Computed values

- pristine p(2×2)-reconstructed Ge(100) with buckled dimers, surface Ge atom (bonded to 3 Ge, and to F of the adsorbate; 0.4 Å below the adsorbate-free surface's top heavy atom) beside reacted SF4 (split into F2S (on Ge) and 2 × F (on Ge)), adsorbate coverage of 0.78 per nm²: r2SCAN+rVV10 (remark: other products may be lower) length of the shortest germanium–germanium bond 2.48 Å, longest Ge-Ge bond distance 2.58 Å, r(Ge_surf–F_ads) 1.77 Å